Calculated properties

Calculations on the N_O-V_O associate in theta-Al₂O₃ (charge 0, spin 1/2, on the O site with 3 Al at a mean 1.83 Å and the O site with 4 Al at a mean 1.93 Å, about Cs symmetry, nucleus: O with 4 Al at 1.78 to 1.99 Å, 1.78 Å from the atom with the most spin) with hybrid DFT (HSE06) (remark: this charge is never the stable one) yield a principal component of A(¹⁷O) with the smallest absolute value of -16.8 MHz, a ¹⁷O A-tensor eigenvalue of intermediate magnitude of -17.0 MHz, a largest-magnitude principal value of the ¹⁷O hyperfine tensor of -27.9 MHz and a core contribution to the ¹⁷O Fermi contact term of 2.41 MHz.
With rev-vdW-DF2, we obtain for an ordered monolayer of the amine C8H19N (R-NH2 → RNH2*, R = octyl) on bare θ-TaN(0001), ending in Ta (5.38 molecules per square nanometre, with 2 in the computational cell) a number of tail bonds in the gauche conformation of 0 per cell, an average number of bonds between adsorbate and surface, N_b of 1 per molecule and an average adsorbate–substrate bond length d(N–Ta) of 2.36 angstrom.
With DFT (r2SCAN), we obtain for N-doped amorphous In-Zn-O (one N_O, In:Zn = 1:5) (O site, d(O–Zn) = 2.08, 2.08 Å and d(O–In) = 2.20, 2.31 Å in the pristine structure) (remark: a learned potential made the glass; not checked against measurements, and a related check on crystals missed; one site in one model; includes a lasting rearrangement of the glass) a trap level E_t − E_v (1+/1-) of 0.53 eV.
Calculations on Al on Hf's site next to W on Hf's site in monoclinic HfO2 in P21/c (charge -2, spin 3/2, about C1 symmetry, nucleus: O with 3 Hf at 2.14 to 2.27 Å and 1 W at 2.20 Å, 2.2 Å from the atom with the most spin) with r2SCAN on HSE06 geometries (remark: in a test radical the isotropic part was over 25% off the all-electron value) yield an isotropic hyperfine interaction with the oxygen-17 nucleus of -5.41 MHz and an axial component of the ¹⁷O hyperfine tensor, (A∥ − A_iso)/2 of 1.56 MHz.
Calculations on a regular Si atom (as a self-trapping site) near the interface of HfO2/SiO2 on Si(001) (2.4 Å into the amorphous SiO2 from interface 1, the upper (001) face of Si against SiO2, at a site bonded to 4 O, Fermi level at the VBM of Si) with hybrid DFT (HSE06) (remark: one site in one model; not checked against measurements) yield a formation energy for charge 0 with the neutral as-built site as zero of 0.00 eV.
With DFT-PBEsol, we obtain for F diffusion along the Σ5 (001) twist grain boundary in bcc Mo (remark: the same calculation in r2SCAN missed its lab check) a fluorine interstitial migration energy in the [310] direction of 0.63 eV and a fluorine interstitial migration energy in the [1̄30] direction of 0.63 eV.
With hybrid DFT (HSE06), we obtain for the Ge_Al-O_N associate in wurtzite AlN in P6₃mc (charge -1, spin 1/2, about C1 symmetry, nucleus: Al with 4 N at 1.85 to 1.90 Å, 3.14 Å from the atom with the most spin) (remark: this charge is never the stable one; the isotropic part lacks core polarization) a ²⁷Al isotropic hyperfine coupling constant of 18.7 MHz and an axial part b of the aluminum-27 hyperfine interaction (A∥ = A_iso + 2b) of 0.85 MHz.
With r2SCAN+rVV10, we obtain for HBr adsorbed on amorphous Ta2O5 with 4.7 OH per nm² (coverage 0.79 per nm², reacted: split into Br (on Ta) and H (on O), 1 Br-H bond opened) (remark: not checked against measurements; one small patch, and a learned potential made the glass; the surface is metastable, as it has a lower form; other products may be lower) an E_ads for reactive adsorption from the gas phase (negative if exothermic) of -1.45 eV.